Computed values

[r2SCAN+rVV10 with HSE06 band edges] Pa-3 PdSb2(100) on R-3m NaInSe2(10-14) (remark: this method failed a lab check: a barrier's change between two metals on one substrate): Schottky barrier Φn = 0.358 eV, Schottky barrier Φp = 1.42 eV
[r2SCAN with hybrid band edges] a-La0.5Ti0.5O1.5N0.17/4H-SiC heterojunction (remark: a learned potential made the glass; this method failed a lab check: barrier for electrons): electron barrier height = -0.134 eV
[r2SCAN+rVV10 with HSE06 band edges] Ni (111)/PbF2 (111): Schottky barrier Φn = 2.31 eV
[r2SCAN+rVV10 with HSE06 band edges] hexagonal Mg (0001) contact to cubic GeTe (111) (remark: this method failed a lab check: a barrier's change between two metals on one substrate): Schottky barrier Φn = 0.305 eV, Schottky barrier Φp = -0.0238 eV
[r2SCAN+rVV10 with HSE06 band edges] L12 Ni3Si (100) contact to layered perovskite Ca3Ti2O7 (100) (remark: this method failed a lab check: a barrier's change between two metals on one substrate): Schottky barrier Φn = 0.841 eV, Schottky barrier Φp = 3.19 eV
[r2SCAN+rVV10 with HSE06 band edges] Fm-3m VN(100) on F-43m CdS(100) (remark: this method failed a lab check: a barrier's change between two metals on one substrate): Schottky barrier Φn = -0.118 eV, Schottky barrier Φp = 2.23 eV
[r2SCAN+rVV10 with HSE06 band edges] face-centered cubic Au (100) contact to cubic ScN (100) (remark: this method failed a lab check: a barrier's change between two metals on one substrate): Schottky barrier Φn = 0.295 eV, Schottky barrier Φp = 0.628 eV
[r2SCAN+rVV10 with HSE06 band edges] tetragonal MnIr (112) contact to anosovite-type Ta3N5 (001) (remark: this method failed a lab check: a barrier's change between two metals on one substrate): Schottky barrier Φn = 0.576 eV, Schottky barrier Φp = 1.66 eV
[r2SCAN+rVV10 with HSE06 band edges] tetragonal Hf3Si2 (110) contact to cubic ZrO2 (110) (remark: this method failed a lab check: a barrier's change between two metals on one substrate): Schottky barrier Φn = 0.614 eV, Schottky barrier Φp = 4.38 eV
[r2SCAN with HSE06 band edges] Pd on GaP(001) (remark: this method failed a lab check: a barrier's change between two contacts on one III–V crystal; this method failed a lab check: a barrier's change between two nitrides or other such compounds on Si or Ge): Schottky barrier Φn = 1.33 eV, Schottky barrier Φp = 0.906 eV; vs experimental value: Pd on GaP: Schottky barrier for electrons 1.33 eV (single crystal, (100) face, 3.8e+17 carriers per cm³, 300 K, 20-45 A Pd interlayer under Au, chemically deposited, photoelectric threshold)
[r2SCAN+rVV10 with HSE06 band edges] hexagonal Ta2GaC (0001) contact to cubic Xe (111) (remark: this method failed a lab check: a barrier's change between two metals on one substrate): Schottky barrier Φn = 3.53 eV, Schottky barrier Φp = 3.44 eV
[r2SCAN+rVV10 with HSE06 band edges] cubic Mo3Ge (111) contact to β-Zr2N2S (0001) (remark: this method failed a lab check: a barrier's change between two metals on one substrate): Schottky barrier Φn = 0.0488 eV, Schottky barrier Φp = 1.38 eV
[r2SCAN+rVV10 with HSE06 band edges] P63/mmc Zr(10-10) on R-3m GaGeTe(0001) (remark: this method failed a lab check: a barrier's change between two metals on one substrate): Schottky barrier Φn = 0.764 eV, Schottky barrier Φp = 0.0395 eV
[r2SCAN+rVV10 with HSE06 band edges] hexagonal Nb2AlC (0001) contact to orthorhombic perovskite YScO3 (110) (remark: this method failed a lab check: a barrier's change between two metals on one substrate): Schottky barrier Φn = 2.62 eV, Schottky barrier Φp = 3.68 eV
[r2SCAN+rVV10 with HSE06 band edges] Al (111)/LaOCl (001): Schottky barrier Φn = 1.61 eV
[r2SCAN+rVV10 with HSE06 band edges] Ti3C2Cl2/single-layer WSe2 (remark: this method failed a lab check: a barrier's change between two contacts, against spectra): Schottky barrier Φn = 1.11 eV, Schottky barrier Φp = 0.638 eV
[r2SCAN+rVV10 with HSE06 band edges] Ta (111)/single-layer HfSe2 (remark: this method failed a lab check: a barrier's change between two contacts, against spectra): Schottky barrier Φn = 0.259 eV, Schottky barrier Φp = 0.877 eV
[r2SCAN+rVV10 with HSE06 band edges] monolayer WSe2 on CoSi2(111) (remark: this method failed a lab check: a barrier's change between two contacts, against spectra): Schottky barrier Φn = 1.46 eV, Schottky barrier Φp = 0.285 eV
[r2SCAN+rVV10 with HSE06 band edges] face-centered cubic Au (110) contact to orthorhombic Ba2ZnAs2 (010) (remark: this method failed a lab check: a barrier's change between two metals on one substrate): Schottky barrier Φn = 0.736 eV, Schottky barrier Φp = 0.381 eV
[r2SCAN+rVV10 with HSE06 band edges] monoclinic Ni5Ge3 (100) contact to monoclinic Y2SiO5 (10-1) (remark: this method failed a lab check: a barrier's change between two metals on one substrate): Schottky barrier Φn = 2.65 eV, Schottky barrier Φp = 3.91 eV
[r2SCAN+rVV10 with HSE06 band edges] hexagonal V2AlC (0001) contact to tetragonal CuGaS2 (103), lattice match 2 (remark: this method failed a lab check: a barrier's change between two metals on one substrate): Schottky barrier Φn = 1.16 eV, Schottky barrier Φp = 1.02 eV
[r2SCAN with HSE06 band edges] interface between ScSi and Si (001), with segregated In (remark: this method failed a lab check: a barrier's change on adding atoms): Schottky barrier Φn = 0.425 eV, Schottky barrier Φp = 0.694 eV
[r2SCAN+rVV10 with HSE06 band edges] Ir (111)/brookite-type TiO2 (110): Schottky barrier Φn = 0.765 eV
[r2SCAN+rVV10 with HSE06 band edges] face-centered cubic Pt (111) contact to monoclinic AlNbO4 (20-1), lattice match 3 (remark: this method failed a lab check: a barrier's change between two metals on one substrate): Schottky barrier Φn = 2.82 eV, Schottky barrier Φp = 2.29 eV
[r2SCAN+rVV10 with HSE06 band edges] cubic TiN (100) contact to 6H SiC (10-10) (remark: this method failed a lab check: a barrier's change between two metals on one substrate): Schottky barrier Φn = 1.46 eV, Schottky barrier Φp = 1.45 eV
[r2SCAN+rVV10 with HSE06 band edges] fcc Cu (111) contact to rhombohedral KBrO3 (11-20), lattice match 2 (remark: this method failed a lab check: a barrier's change between two metals on one substrate): Schottky barrier Φn = 2.07 eV, Schottky barrier Φp = 2.71 eV
[r2SCAN+rVV10 with HSE06 band edges] Pt (111)/KCl (001): Schottky barrier Φn = 3.74 eV
[r2SCAN with hybrid band edges] a-InYO3/4H-SiC heterojunction (remark: a learned potential made the glass; this method failed a lab check: barrier for electrons): electron barrier height = -1.08 eV
[r2SCAN+rVV10 with HSE06 band edges] orthorhombic WTe2 (001) contact to tetragonal SrHBr (001) (remark: this method failed a lab check: a barrier's change between two metals on one substrate): Schottky barrier Φn = 2.39 eV, Schottky barrier Φp = 2.39 eV
[r2SCAN+rVV10 with HSE06 band edges] VS2/single-layer PtSe2 (remark: this method failed a lab check: a barrier's change between two contacts, against spectra): Schottky barrier Φn = 1.21 eV, Schottky barrier Φp = 0.533 eV
[r2SCAN+rVV10 with HSE06 band edges] face-centered cubic Au (100) contact to loellingite FeAs2 (101), lattice match 2 (remark: this method failed a lab check: a barrier's change between two metals on one substrate): Schottky barrier Φn = 0.868 eV, Schottky barrier Φp = 0.456 eV
[r2SCAN+rVV10 with HSE06 band edges] hexagonal Hf (10-10) contact to tetragonal Sm2O2Te (101) (remark: this method failed a lab check: a barrier's change between two metals on one substrate; 4f levels left out): Schottky barrier Φn = 0.287 eV, Schottky barrier Φp = 1.74 eV